First-principles data

Compound  Case  Method  Remark  Ionization energy averaged over both surfaces [eV]  Electron affinity χ (two-surface average) [eV]  Calculated electronic band gap (counting any surface states) [eV]
isolated slab with 6 metal-atom layers built from bulk ferroelectric Pca21 HfO2 in the (100) orientation  polar axis ∥ c, double-sided HF adsorption at 2 per 25 Å² per face  HSE06 on r2SCAN+rVV10 geometries  not checked against measurements; sensitive to the arrangement of H; the k-mesh can miss a band edge  8.52  2.31  6.2
a free-standing (-111) film of 2 cation layers cut from monoclinic (P21/c) ZrO2  in-plane lattice relaxed, with areas as cut, bare  one-shot HSE06 on r2SCAN+rVV10 orbitals and geometries  not checked against measurements; the k-mesh can miss a band edge  7.97  2.27  5.7